Simulation summary

tetragonal ZrTiPd2Cu2Al2 (No. 115), +2.25% strain applied along the [001] axis by HSE12s → calculated band gap 0.00 eV
orthorhombic TiTe5 (No. 65) by MACE-MPA-0 (machine-learned potential) → lowest zone-center optical phonon frequency (negative if imaginary) -40.83 cm-1
CuAuSn (I4/mmm), +2% biaxial strain in the (001) plane by r²SCAN+SOC → density of states within about 0.2 eV of the Fermi energy 0.302 states/eV per atom, average of the two in-plane principal stresses (tension taken as positive) 1.966 GPa
orthorhombic Mn5Ni (No. 38) by r2SCAN meta-GGA → V/N 10.4 Å³ per atom